non-crystalline MgSiO<sub>3</sub>, one triplet O2 molecule by PBE0-D3(BJ) on r2SCAN+rVV10 geometries (remark: not checked against measurements; a learned potential made the glass; the search can miss sites where the gas takes an electron or reacts) => dissolution energy at the most favourable site (referenced to the free gas, negative for binding, 5-cell median) 0.23 eV
amorphous LaAlO3, one Ar atom by rev-vdW-DF2 on r2SCAN+rVV10 geometries (remark: not checked against measurements; a learned potential made the glass; in some cells counted from a lower form of the glass, or a structure isn't fully relaxed) => dissolution energy at the most favourable site (referenced to the free gas, negative for binding, 5-cell median) 0.92 eV
non-crystalline Hf<sub>2</sub>Si<sub>2</sub>O<sub>5</sub>N<sub>2</sub>, one H2 molecule by rev-vdW-DF2 on r2SCAN+rVV10 geometries (remark: not checked against measurements; a learned potential made the glass) => dissolution energy at the most favourable site (referenced to the free gas, negative for binding, 5-cell median) -0.02 eV
amorphous HfAl2O5, one Ne atom by r2SCAN+rVV10 (remark: not checked against measurements; a learned potential made the glass) => dissolution energy at the most favourable site (referenced to the free gas, negative for binding, 5-cell median) 0.48 eV, incorporation energy with zero-point correction at the most stable site (from the free gas, negative if exothermic, median over 5 cells) 0.52 eV